First-principles data

Within DFT (r2SCAN), the (001) surface of V2Cr2C3 [C2/m] is found to have a surface energy per unit area of 2.14 J/m^2.
Within DFT (r2SCAN), the (1 1 0) facet of Be₃Fe [Pm-3m, cubic] is found to have a surface energy per unit area of 3.05 J/m^2.
The (0 0 1) facet of Ti₄N [C2/m, monoclinic] was studied in DFT (r2SCAN), where its surface energy per unit area equals 2.53 J/m^2.
Within r2SCAN+rVV10, the (1 0 2) facet of PbI₂Cl₂ [C2/c, monoclinic] (remark: perhaps lowered by a distortion) is found to have a surface energy per unit area of 0.12 J/m^2.
The (0 1 1) facet of Ga₂MnF₆ [Pnma, orthorhombic] was studied in r2SCAN+U, where its surface energy per unit area equals 0.38 J/m^2.
Within DFT (r2SCAN), the (100) surface of Ba4FeNbO8 [P21/c] is found to have a surface energy per unit area of 0.62 J/m^2.
The (1 3 -3) facet of AlGaTe₃ [Cc, monoclinic] was studied in r2SCAN+rVV10, where its surface energy per unit area equals 0.51 J/m^2.
Within DFT (r2SCAN), the (0001) surface of BiCrTeO6 [P-31c] is found to have a surface energy per unit area of 0.78 J/m^2.
The (1 0 5) facet of Fe₂CaAs₂ [I4/mmm, tetragonal] was studied in DFT (r2SCAN), where its surface energy per unit area equals 0.69 J/m^2.
Within DFT (r2SCAN), the (20-21) surface of Fe4CoAl [P3m1] is found to have a surface energy per unit area of 2.56 J/m^2.
Within DFT (r2SCAN), the (113) surface of LaPd2Al2 [P4/nmm] is found to have a surface energy per unit area of 1.31 J/m^2.
Within DFT (r2SCAN), the (1 3 0) facet of Hg₃Cs₂I₈ [Cm, monoclinic] is found to have a surface energy per unit area of 0.10 J/m^2.